Simulation summary

Compound  Space group  Case  Functional  Result
Ga$_{4}$NiCo$_{3}$Ir$_{4}$Fe$_{2}$Hf$_{2}$  Fmm2  -  GGA-PBEsol  N(E) within ~0.4 eV of E$_{F}$ 0.544 states/eV per atom; spin polarization around the Fermi energy -41.24 %; maximum atom-resolved spin moment 2.629 μB; enthalpy of mixing ΔH$_{mix}$ from the P$\bar{4}$m2 end members HfFeIr$_{2}$Co$_{2}$Ga$_{2}$ and HfFeIr$_{2}$Ni$_{2}$Ga$_{2}$ -3.656 meV per atom
Ir$_{2}$CaBa$_{3}$O$_{9}$  P$\bar{3}$m1  nitrogen incorporated on the oxygen sublattice (next to 2 Ir), with 3.7% nitrogen  r2SCAN+D3(BJ)  N(E) within ~0.4 eV of E$_{F}$ 0.234 states/eV per atom; spin polarization around the Fermi energy -67.76 %; cell spin magnetic moment 9 μB; maximum atom-resolved spin moment 0.967 μB